With r2SCAN+rVV10 with HSE06 band edges, we obtain for a Fe(110) contact to monolayer WSe2 (remark: this method failed a lab check: a barrier's change between two contacts, against spectra) a Schottky barrier height for electrons of 0.785 eV and a Schottky barrier height for holes of 0.964 eV.
Calculations on a Mo(110) contact to monolayer Sb2Te3 with r2SCAN+rVV10 with HSE06 band edges (remark: the sheet didn't stay whole; this method failed a lab check: a barrier's change between two contacts, against spectra) yield a Schottky barrier height for electrons of -0.343 eV and a Schottky barrier height for holes of 1.08 eV.
With r2SCAN with HSE06 band edges, we obtain for PtGe on Si(111) a Schottky barrier height for electrons of 0.656 eV and a Schottky barrier height for holes of 0.463 eV.
With r2SCAN+rVV10, we obtain for Fm-3m Pd(110)/Ibam Ba2ZnAs2(110), coincidence cell 2 a shortest interatomic distance across the interface of 2.34 Å and an interfacial dipole of 3.15 eV.
Calculations on P-6m2 WC(10-10)/Pnma BaI2(100) with r2SCAN+rVV10 yield a shortest interatomic distance across the interface of 3.00 Å and an interfacial dipole of -0.105 eV.
Calculations on Fd-3m Bi2Ir2O7(110)/P-4m2 AlInAs2(100) [zincblende (110)] with r2SCAN+rVV10 (remark: this method failed a lab check: work of separation) yield an ideal work of separation of 1.80 J/m^2.
Calculations on Pn-3m Cu2O(111) on P4/nmm BaHCl(001) with r2SCAN+rVV10 yield an ideal work of separation of 0.734 J/m^2, a shortest interatomic distance across the interface of 2.17 Å and an interfacial dipole of 0.564 eV.
With DFT (r2SCAN), we obtain for La2Ni16Ga (#160) a W_adh with a sapphire (0001) substrate from r²SCAN of 1.78 J/m^2 and a wetting ratio on sapphire(0001) (r2SCAN) of 0.47.
Calculations on Fm-3m NiSi2(110) on P4/nmm InBi(001) with r2SCAN+rVV10 yield an ideal work of separation of 0.581 J/m^2, a shortest interatomic distance across the interface of 2.74 Å and a ΔΦ (film relative to the substrate) of 0.195 eV.
Calculations on Pnma NiGe(011)/R-3m MgB9N(10-11) with r2SCAN+rVV10 yield a shortest interatomic distance across the interface of 2.00 Å.
With r2SCAN+rVV10, we obtain for F-43m AgI(110)/Fd-3m Si(111), coincidence cell 4 a shortest interatomic distance across the interface of 2.38 Å.
Calculations on Pm-3m Ti3InN(100)/R-3m CuAlO2(01-12) with r2SCAN+rVV10 (remark: this method failed a lab check: work of separation) yield an ideal work of separation of 2.03 J/m^2.
Calculations on Ir3Zr on amorphous SiO2 with DFT (r2SCAN) (remark: a learned potential made the glass) yield an effective workfunction Φ_eff of 4.33 eV, a work function of the separated electrode of 3.85 eV and an unrelaxed interfacial separation energy per unit area of 1.40 J/m^2.
Calculations on P42/ncm AuBr(001)/P63/mmc WSe2(0001) with r2SCAN+rVV10 yield an ideal work of separation of 0.249 J/m^2, a shortest interatomic distance across the interface of 3.59 Å and an interfacial dipole of -0.0349 eV.
Calculations on LuNi2B2C (#139) with r2SCAN+rVV10 yield an adhesion energy per unit area on Cu(001) calculated with r2SCAN+rVV10 of 3.65 J/m^2 and a W_ad/W_coh with Cu(001) (r²SCAN+rVV10) of 0.89.
Calculations on R-3m PtCoO2(0001)/Pca21 HfO2(210) with r2SCAN+rVV10 yield a shortest interatomic distance across the interface of 1.98 Å and an interfacial dipole of 0.840 eV.
Calculations on the PtSe2/WSe2 vdW heterojunction with r2SCAN+rVV10 with HSE06 band edges yield a conduction-band offset (top layer minus the bottom layer) of -0.528 eV.
Calculations on Li2MgGa (F-43m) with DFT (r2SCAN) yield a formation energy from the elements of -0.25 eV per atom.
Calculations on Pm-3m TmMg(111)/Fm-3m Cu(111), coincidence cell 2 with r2SCAN+rVV10 yield an ideal work of separation of 2.64 J/m^2, a shortest interatomic distance across the interface of 2.46 Å and a ΔΦ (film relative to the substrate) of -2.05 eV.
Calculations on P63/mmc TaS2(0001) on P63/mmc Mg(0001) with r2SCAN+rVV10 yield an ideal work of separation of 1.53 J/m^2, a shortest interatomic distance across the interface of 2.44 Å and a ΔΦ (film relative to the substrate) of 2.24 eV.
With r2SCAN+rVV10 with HSE06 band edges, we obtain for monolayer MoSe2 on Re(0001) (remark: this method failed a lab check: a barrier's change between two contacts, against spectra) a Schottky barrier height for electrons of 0.675 eV and a Schottky barrier height for holes of 1.13 eV.
With r2SCAN+rVV10 with HSE06 band edges, we obtain for the SbI3/In2Se3-oct vdW heterojunction a conduction-band offset (top layer minus the bottom layer) of 1.30 eV.
With HSE06 with r2SCAN's spin-orbit shift, we obtain for the Mg(OH)2/Mo0.75W0.25Se2 vdW heterojunction a calculated energy gap of the bottom layer of 1.78 eV and a calculated energy gap of the top layer of 4.69 eV.
With r2SCAN+rVV10 with HSE06 band edges, we obtain for Ia-3 Sc2O3(110)/Fm-3m ZrO2(110) a valence-band offset (film minus the substrate) of -0.332 eV and a conduction-band offset (film minus the substrate) of 0.358 eV.